Calculations on Ar_i diffusion in dinickel silicide (Pnma, no. 62) (ground state Ar on a Si site with the Si kicked out, highest saddle point for migration along [010], Ar coordinated by 5 Ni and 3 Si, host Ni displaced from lattice sites) with DFT (r2SCAN) yield a shortest Ar-Ni distance of 2.12 Å, a shortest Ar-Si distance of 2.53 Å, a distance of Ar from the nearest ideal Ni site (a vacated one) of 1.34 Å and a length of Ar's hop of 1.85 Å.